First-principles data

We ran r2SCAN on Bi5SbS4Te5 [Cm] (remark: doubtful: it includes the strain energy of another functional's geometry) and found that its enthalpy of formation is -0.25 eV atom⁻¹.
We ran HSE06 on UOS [#129] (remark: doubtful: it includes the strain energy of another functional's geometry) and found that its enthalpy of formation is -2.96 eV atom⁻¹.